Simulation summary

Within DFT (PBEsol), GeHf₂O₈Si (#82) (biaxially strained by +2.4% in the (110) plane, cell otherwise fixed) is found to have an average of the two in-plane principal stresses (tension taken as positive) of 11.57 GPa.